Simulation summary

Within PBEsol, Cd<sub>2</sub>ZnTe<sub>3</sub> (space group I-4m2) is found to have a unit cell dimension a of 4.487 angstrom, a c of 19.11 angstrom, a crystal density of 5.812 g/cc and a mean nearest-neighbor separation of 2.728 angstrom.
antifluorite lithium selenide (space group Fm-3m) (under biaxial strain of +2% in the (111) plane) was studied in MS2, where its ΔE vs. the undeformed cell equals 3.753 meV per atom and its mean in-plane stress (negative in compression) equals 1.621 GPa.
Experimentally, Al (A1 (fcc), Fm-3m) at ambient pressure has a shear modulus of 27.2 GPa (polycrystal). Experimentally, Al (Fm-3m) at ambient pressure has a Young's modulus of 70 GPa (thin rod) and a C11 of 112 GPa (single crystal, 293 K). Experimentally, Al (fcc, Fm-3m) at ambient pressure has a C12 of 60.9 GPa (single crystal). Within PBE, aluminum (pressurized to 2.5 GPa) is found to have an average DOS within approximately ±0.2 eV of the Fermi level of 0.380 states/eV per atom, a mean Fermi velocity ⟨v<sub>F</sub>⟩ of 14.88 10⁵ m/s, a polycrystalline shear modulus in the Voigt-Reuss-Hill approximation of 37.47 GPa, an E<sub>VRH</sub> of 98.70 GPa, an elastic stiffness constant C<sub>11</sub> of 131.9 GPa and an elastic stiffness constant C<sub>12</sub> of 68.82 GPa.
Within PBEsol, Hf<sub>2</sub>TaC<sub>3</sub> (space group P-3m1) is found to have an intrinsic resistivity at 300 K of 17.7 μΩ cm.